DFT results

Sb2Se2S in R-3m; r2SCAN+D4; calculated density 5.46 g cm⁻³; E_hull (compound itself excluded from the hull) 25 meV/atom
monoclinic FeScGeSe₅ in Cm; r2SCAN+rVV10; calculated density 4.51 g cm⁻³; E_hull (compound itself excluded from the hull) 57 meV/atom; cohesive energy 4.13 eV/atom
monoclinic NbPd₃Te₃ in P2₁/m; r2SCAN+rVV10; calculated density 8.13 g cm⁻³; E_hull (compound itself excluded from the hull) 72 meV/atom; cohesive energy 4.34 eV/atom; DOS at the Fermi level 0.39 per eV per atom
monoclinic ZnGeSiO₅ in C2/c; DFT (r2SCAN); calculated density 4.81 g cm⁻³; E_hull (compound itself excluded from the hull) 74 meV/atom; cohesive energy 5.19 eV/atom
tetragonal Y₂V₂Ge₂C in I4/mmm; DFT (PBEsol); calculated density 6.16 g cm⁻³; E_hull (compound itself excluded from the hull) 35 meV/atom; DOS at the Fermi level 0.69 per eV per atom
trirutile LiFe₂F₆ in P4₂nm; r2SCAN+U; calculated density 3.82 g cm⁻³; E_hull (compound itself excluded from the hull) -9 meV/atom
triclinic Ag₄RuO₅ in P1̄; DFT (r2SCAN); calculated density 7.51 g cm⁻³; E_hull (compound itself excluded from the hull) 15 meV/atom; cohesive energy 3.66 eV/atom
cubic Li₆MnN₄ in P4̄3m; DFT (r2SCAN); calculated density 2.29 g cm⁻³; E_hull (compound itself excluded from the hull) 35 meV/atom; cohesive energy 3.51 eV/atom; DOS at the Fermi level 0.24 per eV per atom
zinc blende cadmium selenide in F4̄3m; r2SCAN+rVV10; calculated density 5.60 g cm⁻³; E_hull (compound itself excluded from the hull) -376 meV/atom; cohesive energy 2.74 eV/atom; vs experiment: density = 5.67 g/cm³ (zincblende); CdSe (P63mc): cohesive energy = 108.8 kcal/mol, or 2.359 eV per atom (atomization energy per formula unit)
monoclinic Ca₂Fe₂As₃P in Pm; DFT (r2SCAN); calculated density 4.76 g cm⁻³; E_hull (compound itself excluded from the hull) 28 meV/atom; cohesive energy 3.96 eV/atom; DOS at the Fermi level 0.03 per eV per atom
AuAs in Imma, no spin; r2SCAN+rVV10; calculated density 11.14 g cm⁻³; cohesive energy 3.38 eV/atom; DOS at the Fermi level 0.296 per eV per atom
triclinic Zn₂InO₄ in P1̄; r2SCAN+rVV10; calculated density 5.76 g cm⁻³; E_hull (compound itself excluded from the hull) 58 meV/atom; cohesive energy 4.07 eV/atom
orthorhombic La₂Ni₂In in Pbam; DFT (r2SCAN); calculated density 7.40 g cm⁻³; E_hull (compound itself excluded from the hull) -8 meV/atom; cohesive energy 4.36 eV/atom; DOS at the Fermi level 0.61 per eV per atom
orthorhombic RbBC₈ in Ama2; r2SCAN+rVV10; calculated density 2.29 g cm⁻³; E_hull (compound itself excluded from the hull) 9 meV/atom; cohesive energy 6.98 eV/atom
monoclinic Ga₂O₃ (gallium oxide) in C2/c; DFT (r2SCAN); calculated density 5.94 g cm⁻³; cohesive energy 4.92 eV/atom; vs experiment: Ga2O3 (C2/m): cohesive energy = 4.94 eV per atom (heats of formation); Ga2O3 (hexagonal): density = 6440 kg/m³, or 6.44 g/cm³
orthorhombic ZnAl₂GeN₄ in Pmn2₁; DFT (r2SCAN); calculated density 4.73 g cm⁻³; cohesive energy 4.95 eV/atom
Ni2FeNbO6 in R3; r2SCAN+U; calculated density 5.75 g cm⁻³; E_hull (compound itself excluded from the hull) 39 meV/atom
monoclinic MoCoPt₂ in P2₁/m; DFT (r2SCAN); calculated density 15.84 g cm⁻³; E_hull (compound itself excluded from the hull) 98 meV/atom; cohesive energy 5.62 eV/atom; DOS at the Fermi level 0.66 per eV per atom
monoclinic ZrCoPd₂ in Pm; DFT (r2SCAN); calculated density 9.78 g cm⁻³; E_hull (compound itself excluded from the hull) 85 meV/atom; cohesive energy 5.20 eV/atom; DOS at the Fermi level 0.42 per eV per atom
tetragonal Cu₂CoSe₃ in I4/mmm; r2SCAN+rVV10; calculated density 6.67 g cm⁻³; E_hull (compound itself excluded from the hull) 195 meV/atom; cohesive energy 3.66 eV/atom; DOS at the Fermi level 0.52 per eV per atom
Fe2O3 in Imma; hybrid DFT (HSE06); calculated density 4.85 g cm⁻³; E_hull (compound itself excluded from the hull) 21 meV/atom; vs experiment: Fe2O3 (hematite, R-3c): density = 5100 kg/m³, or 5.1 g/cm³
monoclinic Ti₃Te₇ in C2/m; r2SCAN+rVV10; calculated density 6.03 g cm⁻³; E_hull (compound itself excluded from the hull) 11 meV/atom; cohesive energy 3.96 eV/atom; DOS at the Fermi level 0.35 per eV per atom
monoclinic CrIr₂O₇ in P2₁/c; r2SCAN+rVV10; calculated density 8.62 g cm⁻³; E_hull (compound itself excluded from the hull) 74 meV/atom; cohesive energy 5.10 eV/atom; DOS at the Fermi level 0.18 per eV per atom
trigonal Mg₃BiAs₂P in P3m1; r2SCAN+rVV10; calculated density 4.83 g cm⁻³; E_hull (compound itself excluded from the hull) 41 meV/atom; cohesive energy 3.07 eV/atom; DOS at the Fermi level 0.06 per eV per atom